DFT results

PBEsol on HSE06 geometries run on IGZO in P2/m, oxygen self-interstitial, Ga and Zn ordered in rows, charge -1, spin 1/2, about Cs symmetry, nucleus: Ga with 5 O at 1.90 to 1.94 Å, 1.92 Å from the atom with the most spin (remark: this charge is never the stable one; the state is in doubt; the isotropic part lacks core polarization) finished: ⁶⁹Ga isotropic hyperfine coupling = -46.0 MHz, b(⁶⁹Ga) (axial hf term, A∥ = a + 2b) = 1.61 MHz